Computed values

Crystal  Symmetry  Case  Theory  Result  measured
RbSb  P2<sub>1</sub>/c  -  hybrid DFT (HSE06)  theoretical widest gap near the Fermi level 1.168 eV; theoretical gap between filled and empty levels 1.168 eV  RbSb (phase not stated): band gap 0.88 eV
Au<sub>4</sub>Sn<sub>3</sub>Sb  Pmm2  -  DFT (r2SCAN)  volume 22.3 Å³/atom  -
M-YTaO4  C2/c  Al substituting for Ta, 1 in 4  MS1  net spin moment of the cell 2 μB; largest spin moment on one atom 0.627 μB  -
ZrTi<sub>5</sub>C<sub>6</sub>  P4/mmm  neutral vacancy on the carbon sublattice (site 3 of 4), 48-atom cell, from the pure elements  DFT (r2SCAN)  formation energy 0.67 eV  -